DFT results

Task: estimate the r2SCAN+rVV10 result for a single adatom of W on Cu(100) with one quarter of its top-layer sites taken by Mg (remark: functionals disagree on its spin; the added element's arrangement is assumed).
Answer: minimum adatom–Cu distance at the TS of the lowest-barrier hop 2.39 Å, Δz from the clean surface's topmost atom, at the saddle point of the hop with the lowest activation energy 1.70 Å, q_Bader at the saddle point of the easiest hop -0.35 e and magnitude of the adatom's Hirshfeld magnetic moment (spin only) at the easiest hop's transition state 4.11 μB